DFT results

Compound, Space group, Case, Theory, Remark, Result
Zr (zirconium), P6₃/mmc, "vacancy-mediated migration of sodium, on Zr's site, paired with a vacancy of Zr", optB86b-vdW on r2SCAN geometries, not checked against measurements, "E_m in the (001) plane 0.65 eV; upper bound on the migration barrier for three-dimensional diffusion 0.75 eV; peak energy of the highest impurity–vacancy exchange step, measured from the most strongly bound impurity–vacancy pair 0.31 eV; binding energy of the solute–vacancy pair (positive values mean binding) 0.19 eV"
m-zirconia, -, "scandium on the zirconium site (ScZr), charge 0, spin 1/2, about C1 symmetry, nucleus: Zr with 7 O at 2.05 to 2.26 Å, 2.26 Å from the atom with the most spin", hybrid DFT (HSE06), "a lower, rearranged state exists; the isotropic part lacks core polarization", anisotropic component (A∥ − A_iso)/2 of the ⁹¹Zr hyperfine tensor 0.52 MHz
ZnTe, F-43m, Br on Te's site, hybrid DFT (HSE06), this charge state isn't settled, minimum Br–Zn interatomic distance in charge state -1 2.51 Å; off-centre displacement of the Br atom at charge -1 0.79 Å
solid Zr(C16H25NSi)(NMe2)2 (C16H25NSi has SMILES CC(C)(C)[N-][Si](C)(C)[c-]1cc2c(c1)C1CCC2C1), -, "molecular crystal, space group Pbca, 8 formula units per primitive cell, an ordered model of a disordered crystal", rev-vdW-DF2, this method missed its lab check on differences between like compounds; this functional's sublimation energies depend on the pseudopotentials, vibrationless sublimation energy Δ_subE at 0 K 128.5 kJ mol⁻¹; sublimation enthalpy at 298 K from the static energy with a −2RT correction 123.6 kJ mol⁻¹; E_coh (relative to isolated molecules at the in-crystal geometry) 131.4 kJ mol⁻¹; energy change upon gas-phase geometry optimization of a molecule extracted from the crystal -2.9 kJ mol⁻¹
monoclinic hafnium oxide, P2₁/c, "tungsten–carbon defect pair (WHf–CO), charge -2, spin 1, on the O site with 4 Hf at a mean 2.20 Å, about C1 symmetry, nucleus: Hf with 6 O at 2.08 to 2.27 Å and 1 C at 2.16 Å, 3.26 Å from the atom with the most spin", r2SCAN on HSE06 geometries, -, Voronoi spin population of the atom 0.027 electrons
Co_i in amorphous Sc₂O₃, -, "charge +2, mean over cells' lowest sites", DFT (r2SCAN), this method missed its lab check; a learned potential made the glass, minimum interatomic distance to Co 1.91 Å
atomic Ru adsorbed on Ru/Si-terminated CsCl-type RuSi(110) precovered with 4.1 F per nm², -, 0.97 nm² cell, RPBE//rev-vdW-DF2, the same calculation in rev-vdW-DF2 missed its lab check on clean surfaces; the surface itself rearranges, E_f vs. bulk Ru 1.52 eV; change in E_ads with respect to the pristine surface (positive = less strongly bound) -0.11 eV
an extra Cd atom in porous organosilicate glass (SiCOH) with two methyl groups to three Si, -, "charge 0, mean over cells", DFT (r2SCAN), the glass is a bond-switching model, Bader net charge q_B of Cd at the top of the migration barrier 0.05 e; net spin moment at the transition state of migration 0.0 μB; nearest-neighbor distance of Cd at the transition state of migration 3.08 Å; host strain energy at the saddle point of the hop 0.02 eV
amorphous In-Ga oxide (In:Ga = 2:1), -, "O atom (bonded to 3 In and 1 Ga at 2.00 to 2.20 Å), defect-free, quenched sample 6", LAK on r2SCAN geometries, such values missed their lab check; a learned potential made the glass, ¹⁷O quadrupolar coupling constant C_Q -1.64 MHz
2H-MoSe2, P63/mmc, Ba on Mo's site, r2SCAN+rVV10 with HSE06 band edges, not converged with the cell's size, (0/+) level relative to the valence band maximum 0.15 eV; (0/+) level's depth below the conduction band minimum 1.24 eV; (−/0) level relative to the valence band maximum 0.40 eV; (−/0) level's depth below the conduction band minimum 0.99 eV
amorphous oxide with a metal composition of In:Ga:Zn = 3:2:1, -, metal with a share of the trapped electrons at an O vacancy (charge 0), LAK ΔSCF on r2SCAN geometries, not checked against measurements; a learned potential made the glass; some sites may ionize in a larger cell; some sites aren't minima in HSE06; some sites include a lasting rearrangement of the glass, "average In 3d chemical shift for indium bonded to 5 O (9 sites, relative to the mean indium binding energy in the defect-free film) -0.39 eV"
gaseous Cr(C13H15)2 (C13H15 has SMILES CC(C)(C)[c-]1ccc2ccccc21), -, "from the crystal with space group P21/c, 2 formula units per primitive cell", r2SCAN on an unrelaxed geometry taken from a crystal, -, energy of the S = 1 state relative to the S = 2 state 57 kJ mol⁻¹; energy of the S = 0 state relative to the S = 2 state 168 kJ mol⁻¹
bare Ir(111) substrate, -, "ordered monolayer of the phosphonic acid C7H9O3P (R-PO(OH)2 → RPO3H* + ½ H2, R = benzyl), 3.93 molecules per nm², 2 per cell", BEEF-vdW on rev-vdW-DF2 geometries, not checked against measurements, Φ_bare 5.71 eV
cubic SrTiO3 (Pm-3m) with Ta on 12.5% of the Ti sites (2.1×10²¹ cm⁻³), -, "periodic array of neutral dopants, at the undoped r2SCAN lattice, no spin-orbit coupling", HSE06 on r2SCAN geometries, not checked against measurements, computed host E_g without dopants 3.307 eV
the gas-phase ligand exchange WH2(O)F2 + BH3 → WH3(O)F + BH2F, -, -, transition-state theory with Eckart tunneling on ωB97M-V//ωB97X-D3(BJ), "not checked against measurements; in ωB97M-V at 300 °C it's limited by collisions, so only an upper bound; overstated, as the saddle lies below the reactants", log10 of the ratio of reaction rate to collision rate at 100 °C in the high-pressure limit 0.0; log10 of the ratio of reaction rate to collision rate at 200 °C in the high-pressure limit 0.0; log10 of the ratio of reaction rate to collision rate at 300 °C in the high-pressure limit 0.0; log10 of the ratio of reaction rate to collision rate at 400 °C in the high-pressure limit 0.0
"bare Ge(100), with buckled dimers (p(2×2))", -, "Al atom (bonded to 3 Cl, and to Ge of the surface) of intact adsorbed AlCl3, coverage 0.78 per nm²", r2SCAN ΔSCF on r2SCAN+rVV10 geometries, "its lab check passed, but had no case like this; its calibration, in a metal, may not carry over", "Al 2p3/2 core ionization energy (relative to the vacuum level of the surface with no adsorbate, calibrated using one experimental peak) 79.10 eV"
gas-phase reaction MoCl₂F₃ + HF → MoClF₄ + HCl, -, -, transition-state theory with Eckart tunneling on PW6B95-D3(BJ)//ωB97X-D3(BJ), the same calculation in ωB97M-V missed its lab check on rates, "log10 k at 100 °C (high-pressure limit, k in cm³ molecule⁻¹ s⁻¹) -14.2; log10 k at 200 °C (high-pressure limit, k in cm³ molecule⁻¹ s⁻¹) -14.1; log10 k at 300 °C (high-pressure limit, k in cm³ molecule⁻¹ s⁻¹) -14.0; log10 k at 400 °C (high-pressure limit, k in cm³ molecule⁻¹ s⁻¹) -13.9"
clean (110) face of InSb, -, "reaction H2S(g) → SH* + H* (dissociative adsorption; SH goes to the In atom and H to the Sb atom) at two bonded surface atoms (bare In and bare Sb), 1.80 nm² cell", rev-vdW-DF2//r2SCAN+rVV10, not checked against measurements, "binding energy before reaction (negative if bound) -0.61 eV; reaction energy from separated reactants to product -0.21 eV; reaction energy relative to the separated reactants, product at the best site found -0.46 eV"
α-cristobalite SiO2(101) with 4.9 single silanols per nm², -, "band of the C-C stretch of CH3 bonded to C (mixed with the rock of CH3 bonded to C; the higher in wavenumber of 2 such; 3 modes per cell) at the reacting site after the step O-H* + Hf(OiPr)4 → O-Hf(OiPr)3* + iPrOH, 1.6 nm² cell", rev-vdW-DF2, not checked against measurements; the product may have lower forms, I_IR per cell (E ⊥ surface) 9.7 km/mol
MgF₂(110) facet, -, "reaction Mg* + F* + Hacnac(g) → Mg(acnac)* + HF(g) (acnac = 4-iminopent-2-en-2-olate) at a top Mg atom (originally bonded to 5 F), 1.58 nm² cell", rev-vdW-DF2//r2SCAN+rVV10, not checked against measurements, ΔE_uptake of the ligand -0.02 eV
an O vacancy near the interface of amorphous SiO2 on β-Ga2O3(-201), -, "1.0 Å into the β-Ga2O3 from interface 1, at a site bonded to 3 Ga + 1 Si, Fermi level at the VBM of β-Ga2O3, against O2 molecules", hybrid DFT (HSE06), one site in one model; not checked against measurements, ΔH_f (q = +1) 2.56 eV; ΔH_f (q = 0) 5.98 eV
amorphous InGaZnO₄ with a low mass density of 5.24 g cm⁻³, -, "O atom (bonded to 1 In, 1 Ga and 1 Zn; 3.48 Å from the defect) at an O vacancy holding one H (charge -1; as H on metal; the missing O was bonded to 1 In, 1 Ga and 1 Zn; nearest metals Ga at 1.5 Å, Zn at 1.7 Å, In at 2.3 Å, Zn at 3.0 Å and Zn at 3.3 Å)", DFT (r2SCAN), "not checked against measurements; a learned potential made the glass; it may ionize in a larger cell; metals trap two of the electrons, and in HSE06 such forms are almost never as stable as charge +1; without the cell's charged background, about 0.2 eV higher per unit of positive charge; with the core hole its sign may differ", initial-state chemical shift of the O 1s binding energy from its mean in the defect-free film -0.19 eV; initial-state O 1s core-level shift (CLS) from the same atom's binding energy in the pristine structure -0.05 eV
SiBr2I2 adsorbed on Si-terminated ZrSi2(021) (axes c < a < b), -, -, detailed balance with unit sticking on optB88-vdW//rev-vdW-DF2, "the same calculation in rev-vdW-DF2 missed its lab check on binding energies; some starts fell apart, so it may be short-lived", log10 of the rate constant for desorption in s⁻¹ at 200 °C 7.5; log10 of the rate constant for desorption in s⁻¹ at 300 °C 9.1; log10 of the rate constant for desorption in s⁻¹ at 400 °C 10.2
tetragonal-phase (P4mm) KNbO₃(001) with SrO-terminated SrNbO₃(001) top and bottom contacts shorted together, -, "17 cation planes thick, ending in NbO2, cubic perovskite SrNbO3 strained to fit the film, started as one domain, polarity named as it started, at the interface that the polarization points away from", r2SCAN+rVV10, "not checked against measurements; the film split into two opposed domains, so its polarization and field are only means", N_contacts/A for Nb(film)–Sr(electrode) 25.4 per nm²; minimum Nb(film)–Sr(electrode) interatomic distance d_min 3.45 Å; mean contact distance between the film's niobium and the electrode's strontium atoms 3.45 Å; N_contacts/A for K(film)–Sr(electrode) 6.3 per nm²; minimum K(film)–Sr(electrode) interatomic distance d_min 4.06 Å; mean contact distance between the film's potassium and the electrode's strontium atoms 4.06 Å